Simulation summary

Ba5Sb4 (space group Cmce); r2SCAN+rVV10; energy of formation: -1.3 eV per atom
PaTiAsH (space group P4/nmm, No. 129); r²SCAN; energy of formation: -0.8 eV per atom
Ruddlesden-Popper Sr2ZrO4 (space group I4/mmm, No. 139); r2SCAN+rVV10; energy of formation: -3.4 eV per atom
Ir3Be4B (space group Cmmm, No. 65); PBE; energy of formation: -0.4 eV per atom
BaPoO3 (space group R3c, No. 161); HSE06; energy of formation: -1.8 eV per atom
TiSnS3 (space group C2/m, No. 12); r2SCAN+rVV10; energy of formation: -1.1 eV per atom
Li3V7O10 (space group P1, No. 1); r2SCAN+U; energy of formation: -2.4 eV per atom
CaMnTc2O6 (space group R3); r²SCAN; energy of formation: -2.1 eV per atom
GdMg3 (space group Pm-3m, No. 221); PBE; energy of formation: -0.1 eV per atom
TlY2F7 (space group Cmmm, No. 65); r2SCAN0; energy of formation: -4.0 eV per atom
AgSO4 (space group C2/c); r²SCAN; energy of formation: -1.0 eV per atom
Cs4KBr5 (space group Amm2, No. 38); r2SCAN+rVV10; energy of formation: -2.0 eV per atom
LiFeTiO4 (space group Cm, No. 8); r2SCAN+U; energy of formation: -2.5 eV per atom
lanthanum fluoride (LaF3) (space group Pnma, No. 62); PBE; energy of formation: -4.1 eV per atom [measured: LaF3 (P-3c1): formation enthalpy = -1763.9 kJ/mol]
CsTl2NbSe4 (space group I-42m, No. 121); r2SCAN+rVV10; energy of formation: -0.9 eV per atom
SrNi3O6 (space group R3, No. 146); r2SCAN+rVV10; energy of formation: -1.4 eV per atom
potassium sulfate (K2SO4) (space group P6_3mc, No. 186); PBE; energy of formation: -1.8 eV per atom [measured: K2SO4 (arcanite, Pnma): formation enthalpy = -1437.8 kJ/mol (298 K)]
K5BiO4 (space group Cm, No. 8); r²SCAN; energy of formation: -1.3 eV per atom
ditellurium chloride (Te2Cl) (space group C2/m, No. 12); r2SCAN+rVV10; energy of formation: -0.3 eV per atom
Li6ZnO4 (space group P4_2/nmc, No. 137); r²SCAN; energy of formation: -1.9 eV per atom
GeNb2Te4 (space group P2_1/c, No. 14); r²SCAN; energy of formation: -0.5 eV per atom
K4MnSbCl3 (space group P4/nmm, No. 129); PBE; energy of formation: -1.4 eV per atom
YIn3Cl6 (space group P2_1/c, No. 14); r2SCAN+rVV10; energy of formation: -1.7 eV per atom
Y2URu2 (space group Pbam, No. 55); r²SCAN; energy of formation: -0.4 eV per atom